Calculated properties

When Au self-diffusion along the Σ5 (210)[001] symmetric tilt grain boundary in fcc Au is calculated with GGA-PBEsol (remark: the same calculation in r2SCAN missed its lab check; may depend on the cell's width), the minimum activation energy over directions, referenced to bulk diffusion is -0.65 eV.
We ran harmonic transition-state theory on RPBE//rev-vdW-DF2 on the reaction Al(CH3CH(CH2)CH3)(Me-amd)* → Al(CH3CH(CH2)CH3)* + Me-amd* on Al-terminated NiAl(100) (Me-amd: N,N'-dimethylacetamidinate) (remark: DFT didn't follow the whole path) and found that its log10 of the forward rate coefficient in s⁻¹ at 200 °C is 5.5, its log10 of the forward rate coefficient in s⁻¹ at 300 °C is 6.9, its log10 of the forward rate coefficient in s⁻¹ at 400 °C is 7.8 and its log10 of the reverse rate constant in s⁻¹ at 300 °C, per site at unit coverages is 1.6.
When CHCHCHCHC on Si-terminated HfSi(210) (b < c < a setting) is calculated with rev-vdW-DF2, the shortest C–Si bond length between adsorbate and surface is 1.89 Å, the shortest C–Hf bond length between adsorbate and surface is 2.14 Å, the shortest H–Hf bond length between adsorbate and surface is 2.33 Å, the maximum C-C bond length within the adsorbate is 1.45 Å and the maximum C-H bond length within the adsorbate is 1.12 Å.
We ran HSE06 on r²SCAN geometries on an O atom (bonded to 1 In and 2 Ga; 2.38 Å from the defect) at an O vacancy holding one H (charge +1; as H on metal; the missing O was bonded to 4 Ga; nearest metals Ga at 1.9 Å, Ga at 2.1 Å, Ga at 2.5 Å, Ga at 2.7 Å and Ga at 3.0 Å) in amorphous indium gallium oxide with an atomic In:Ga ratio of 1:5 (remark: such values missed their lab check; a learned potential made the glass; the structure isn't a minimum in HSE06; includes a lasting rearrangement of the glass) and found that its NQCC C_Q for ¹⁷O is 4.54 MHz.
When the band of the Ir-H stretch of IrH bonded to 9 Ir and Si (one mode per cell) at the reacting site after the step SiH3* → SiH2* + H* (earlier: SiH4 dissociates at its bond to H) on bare (111)-oriented Ir (1.0 nm² cell) is calculated with GGA-PBEsol (remark: such values missed their lab check in r2SCAN+rVV10; one H had left the Si atom beforehand, which the equation doesn't show; the product may have lower forms), the harmonic frequency is 2113 cm-1.
When the reaction Ta-N + HCl → Ta-Cl + H-N of one molecule with one Ta-N bond in glassy Ta3N5 (at one 1.92 Å bond picked for a low transition state, with the attacked Ta bonded to 5 N, and the leaving N to 3 Ta at angles of 104° and 141° to the bond) is calculated with r²SCAN on r²SCAN+rVV10 geometries (remark: the same calculation in r2SCAN+rVV10 missed its lab check on reaction energies; a learned potential made the glass; other bonds change too; the search is unsure in glasses with a metal; the molecule falls apart with no barrier; the attacked bond doesn't fully break), the reaction energy ΔE referenced to the isolated molecule and the bare glass, negative if favorable is 0.55 eV.
When the reaction Mg-O-H* + LaCp3 → Mg-O-La(C5H5)2* + CpH (next cycle's ligand exchange; following O-H* + MgCp2 → O-Mg(C5H5)* + CpH and then O-Mg(C5H5)* + H2O → O-Mg(OH)* + CpH; the grafted Mg is bonded to two O and one OH of the surface) on α-cristobalite SiO2(101) with 4.9 single silanols per nm² (1.63 nm² cell) is calculated with r²SCAN+rVV10 (remark: the reference surface relaxed to a lower form; the starting fragment isn't quite the equation's), the E_HOMO (slab, vs. vacuum, after reaction, any gas product removed) is -5.53 eV, the position of the reacted slab's lowest empty electronic state relative to E_vac after release of any product gas is -1.63 eV and the reaction-induced change in the cell's outward surface dipole, with any gaseous byproduct removed, relative to the surface before the step is -0.14 e Å.
When a C atom (bonded to 3 H and Al; C-Al 1.95 Å) of intact adsorbed AlMe3 on Si(100)-(2×1):F with F–Si–Si–F dimers (coverage 0.85 per nm²) is calculated with r²SCAN on r²SCAN+rVV10 geometries (remark: at best metastable, as a reacted form is lower), the ground-state partial charge on C from Bader analysis is -0.75 e, the C Bader charge (core-hole state, incl. hole charge) is -1.38 e and the change in adsorbate Bader electron population from the ground state to the core-hole state (overestimates electron transfer) is 0.09.
We ran r²SCAN+rVV10 on Re5/Mo(110) (unreacted with the surface) (remark: this method missed its lab check) and found that its E_upright/heaped − E_flat is 0.93 eV.
We ran HSE06 (relaxed in HSE06) on amorphous gallium zinc oxide (5:1 Ga:Zn) with one O replaced by N (mean over sites) (remark: a learned potential made the glass; not checked against measurements, and a related check on crystals missed) and found that its energy of the oxygen vacancy filling reaction with half a molecule of N2 (defect charge 0 unfilled and -1 filled, Fermi level at the conduction band minimum, negative if favoured) is -0.64 eV.
When a nearest-neighbor S(O)–Sc(Hf) pair in monoclinic HfO2 in P2_1/c (charge +3, on the O site with 3 Hf at 2.04 to 2.14 Å) is calculated with r²SCAN (remark: such values missed their lab check), the initial-state O 1s core-level binding energy shift relative to the pristine crystal for an atom 3.1 Å from the defect center is 0.77 eV, the initial-state O 1s core-level binding energy shift relative to the pristine crystal for an atom 3.2 Å from the defect center is 1.04 eV, the initial-state O 1s core-level binding energy shift relative to the pristine crystal for an atom 3.4 Å from the defect center is 0.48 eV, the initial-state O 1s core-level binding energy shift relative to the pristine crystal for an atom 3.7 Å from the defect center is 0.53 eV and the initial-state O 1s core-level binding energy shift relative to the pristine crystal for an atom 5.0 Å from the defect center is 0.93 eV.
We ran HSE on Nb on Ga's site in wurtzite GaN in P63mc (charge +1, spin 1/2, about C1 symmetry, nucleus: Ga with 4 N at 1.93 to 1.97 Å, 3.18 Å from the atom with the most spin) (remark: the isotropic part lacks core polarization) and found that its ⁶⁹Ga isotropic hyperfine coupling is 106 MHz and its axial hyperfine coupling constant b of ⁶⁹Ga (with A∥ = a + 2b) is 3.61 MHz.
When an In atom (bonded to 6 O; 2.70 Å from the defect) at interstitial H (charge +1; as a hydroxyl; nearest metals Ga at 2.5 Å, In at 2.5 Å, Ga at 2.7 Å, In at 2.7 Å and Ga at 3.0 Å) in amorphous indium gallium oxide with an atomic In:Ga ratio of 3:1 is calculated with LAK on r²SCAN geometries (remark: such values missed their lab check, which had only other elements; a learned potential made the glass; includes a lasting rearrangement of the glass), the ¹¹⁵In quadrupole coupling C_Q (eQV_zz/h) is -204 MHz.
We ran LAK on r²SCAN geometries on an O atom (bonded to 4 In at 2.19 to 2.41 Å) in amorphous In-Ga-Zn oxide (In:Ga:Zn = 2:1:2) (defect-free, quenched sample 5) (remark: such values missed their lab check; a learned potential made the glass) and found that its NQCC C_Q for ¹⁷O is -2.44 MHz.
We ran HSE06 at r²SCAN's lattice on a nearest-neighbor F(O)–N(O) pair in rutile GeO2 in P4_2/mnm (charge 0, C2v symmetry, local vibrational mode: the highest of 2) (remark: its lab check passed, but had no case like this; may lie within the host's longitudinal optical band) and found that its harmonic vibrational frequency is 917 cm-1.
We ran r²SCAN on PBEsol geometries on randomly placed Si vacancies in Co2Si in Pnma (3.1 per 100 lattice sites, or 9% of the Si sites, begun with parallel moments) (remark: any ferromagnetism of this host is weak, and may not be real; this functional tends to overestimate metals' moments) and found that its DOS at E_F is 0.62 states/(eV atom).
When Cd on Ge's site in diamond-cubic Ge in Fd-3m (in its lowest form at each charge) is calculated with r²SCAN, the isotropic elastic dipole in charge state -2 with the Fermi level at the VBM (positive for lattice expansion) is 5.6 eV.
When a Pt(Mg) center in MgZn7Se8 in F-43m (an ordered alloy) is calculated with r²SCAN (remark: the spin is unsure), the no. of unpaired e⁻ (charge 0) is 2, the no. of unpaired e⁻ (charge -1) is 1, the no. of unpaired e⁻ (charge -2) is 0.0, the μ_Pt in the PAW sphere at defect charge state q = 0 is 0.93 Bohr magnetons and the μ_Pt in the PAW sphere at defect charge state q = -1 is 0.55 Bohr magnetons.
When the etch step *OH + *OH → *O + H2O(g) (H2O forming from OH and a neighbouring OH; once the site has reacted with 2 HBr) on bare rutile SnO2(110) slab (1.29 nm² cell) is calculated with HSE06-D3(BJ)//r²SCAN+rVV10 (remark: not checked against measurements; sensitive to the slab's thickness; the initial surface may have a lower form), the E_a is 2.35 eV and the E_a,rev (from adsorbed products) is 0.66 eV.
We ran DD-PBE0 on HSE06 geometries on C on Al's site next to La on Al's site in α-Al2O3 in R-3c (charge 0, spin 1/2, about C1 symmetry, nucleus: Al with 6 O at 1.76 to 2.05 Å, 2.44 Å from the atom with the most spin) (remark: the isotropic part lacks core polarization) and found that its isotropic hyperfine parameter a for ²⁷Al is 12.7 MHz and its axial part b of the aluminum-27 hyperfine interaction (A∥ = A_iso + 2b) is 1.17 MHz.
When Si-H bond cleavage in SiH(GeH3)(OH)-H (SiGe cluster model) by aqueous HF (3 further explicit waters, etchant at 1 mol/L, associative path) is calculated with PBE0-D3(BJ)/SMD//B3LYP-D4 (remark: this method missed its lab check), the Gibbs free energy of the reactant complex relative to the separated reactants at 25 °C is 17.2 kJ/mol, the free energy ΔG of the reaction intermediate referenced to infinitely separated reactants (adduct, 25 °C) is 56.1 kJ/mol, the relative Gibbs energy of TS2 (Si-H cleavage and H transfer, 25 °C, separated reactants = 0) is 60.9 kJ/mol and the Gibbs energy ΔG of the post-reactive complex relative to the reactants at infinite separation (25 °C) is -63.7 kJ/mol.
We ran PBEsol on rescaled r²SCAN geometries on a free-standing 0.68 nm thick (100) film of HfN in Fm-3m (3 atomic layers) and found that its DOS at E_F is 0.312 states/(eV atom).
When an F atom (in F3S, which has no bond to the surface; bonded to S; F-S 1.58 Å; one of 2 alike) of reacted SF6 (split into F3S (with no bond to the surface) and 3 × F (on Al)) on adsorbate-free Al (111) facet (coverage 0.91 per nm²) is calculated with r²SCAN ΔSCF on r²SCAN+rVV10 geometries (remark: not checked against measurements; other products may be lower; a charge-transfer final state, so the main line may lie higher), the BE(F 1s) + Φ(adsorbate-free surface) − BE(F 1s, F bonded to S in SF6 gas) is -4.33 eV and the F 1s BE shift due to final-state effects, referenced to F bound to S in SF6 vapor (WF of the adsorbate-free surface added to the BE) is -3.79 eV.
When the recoil ejection of Si from the surface of Si3N4(10-10) (β), bare then modified, 2 N ⟶ 3 O at 0.8 nm⁻² (kick along the outward normal to the Si atom, which has 3 Si-N and 1 Si-O bonds to the surface and lies 2.20 Å below the highest atom, 1.32 nm² cell at 0 K, one trajectory after a recoil of 22.26 eV) is calculated with r²SCAN molecular dynamics, the F_restoring on Si at t = 39.12 fs is 3.55 eV/Å, the F_restoring on Si at t = 49.34 fs is 2.34 eV/Å, the F_restoring on Si at t = 59.2 fs is 1.73 eV/Å, the F_restoring on Si at t = 74.84 fs is 0.76 eV/Å, the F_restoring on Si at t = 89.36 fs is 0.53 eV/Å and the F_restoring on Si at t = 107.17 fs is 0.36 eV/Å.
When gaseous Hf(OMe)4 (name: tetramethoxohafnium) is calculated with binary-encounter-Bethe (BEB) theory on G0W0 levels//ωB97X-D3(BJ) (remark: not checked against measurements), the total electron ionization cross section at 10 eV is 0.00260 Å², the total electron ionization cross section at 12 eV is 1.03 Å², the total electron ionization cross section at 15 eV is 3.08 Å², the total electron ionization cross section at 20 eV is 8.24 Å², the total electron ionization cross section at 30 eV is 15.7 Å² and the total electron ionization cross section at 50 eV is 22.3 Å².
When an In atom (bonded to 5 O; to 6 O without the defect; 2.57 Å from the defect) at an O vacancy holding two H (charge +2; as one H on metal and a hydroxyl; the missing O was bonded to 3 In and 1 Zn; nearest metals In at 2.1 Å, In at 2.1 Å, In at 2.6 Å, Zn at 2.9 Å and In at 3.2 Å) in amorphous indium zinc oxide with an atomic In:Zn ratio of 2:1 is calculated with LAK on r²SCAN geometries (remark: such values missed their lab check, which had only other elements; a learned potential made the glass), the ¹¹⁵In quadrupole coupling C_Q (eQV_zz/h) is 289 MHz.
We ran r²SCAN on lanthanum interstitial in amorphous WO3 (Fermi level at mid-gap) (remark: not checked against measurements; a learned potential made the glass) and found that its most stable charge state is 3 e.
We ran harmonic transition-state theory on RPBE//rev-vdW-DF2 on O transfer to the surface (WOCl4* → WCl4* + O*) on the Si-terminated (112) slab of tetragonal WSi2 with a preadsorbed I layer of 5.6 atoms nm⁻² (1.24 nm² cell) (remark: the surface itself rearranges; the layer rearranges into a higher form than its reference, and a lower one may exist; the layer has a lower arrangement that the search missed; the barrier may be too high, as the path starts above the reactants' lowest state; may include a further rebuilding of the surface; may be too fast, as any rise to the separated fragments isn't counted; the reactant is unbound in this method, so this means little) and found that its log10 of the forward rate coefficient in s⁻¹ at 200 °C is 2.4, its log10 of the forward rate coefficient in s⁻¹ at 300 °C is 4.2 and its log10 of the forward rate coefficient in s⁻¹ at 400 °C is 5.4.
When gaseous MeCH=NH (name: ethanimine) is calculated with binary-encounter-Bethe (BEB) theory on G0W0 levels//ωB97X-D3(BJ) (remark: not checked against measurements), the ionization rate constant K_iz for Maxwellian electrons at T_e = 2 eV is 1.3e-16 m³/s, the ionization rate constant K_iz for Maxwellian electrons at T_e = 3 eV is 1.2e-15 m³/s, the ionization rate constant K_iz for Maxwellian electrons at T_e = 5 eV is 8.6e-15 m³/s and the ionization rate constant K_iz for Maxwellian electrons at T_e = 10 eV is 4.9e-14 m³/s.
When TaCl5 adsorbed on fluorinated bixbyite Y2O3(111), with 3.1 bridging F per nm² (coverage 0.52 per nm², intact) is calculated with RPBE-D3//r²SCAN+rVV10 (remark: not checked against measurements), the E_ad (negative values indicate attraction to the surface) is -2.50 eV.
We ran HSE06 ΔSCF on r²SCAN+rVV10 geometries on a surface Zn atom (bonded to 3 O, and to S of the adsorbate; 1.4 Å below the adsorbate-free surface's top heavy atom) beside reacted EtSH (split into C2H5S (on Zn) and H2O (with OH from the slab, with no bond to the surface)) on hydroxylated wurtzite ZnO(10-10), with 3.0 terminal OH, 3.0 bridging OH and 3.0 H2O per nm² (coverage 0.75 per nm²) (remark: its lab check passed, but had no case like this; other products may be lower) and found that its Zn 2p3/2 core-level shift with respect to the substrate line is 0.01 eV.
We ran LDA on r²SCAN+rVV10 geometries on a ferroelectric Pca2_1 Hf0.5Zr0.5O2(001) film sandwiched between Ti(0001) electrodes under short-circuit conditions (8 cation planes thick, ordered alloy, hcp Ti strained to fit the film, abrupt single-domain model, polarization counted from cubic fluorite) (remark: the same calculation in HSE06 missed its lab check; the film became distorted at an interface) and found that its electron barrier height for polarization directed away from the interface is 0.79 eV, its n-type Schottky barrier with polarisation pointing towards the interface is 0.34 eV, its p-type SBH (polarization away from the interface) is 3.17 eV and its hole barrier Φ_h at the interface with positive bound polarization charge is 3.61 eV.